First-principles data

Ag2BaP2Sr in P-3m1
functional: GGA-PBEsol
formation energy: -0.8 eV/atom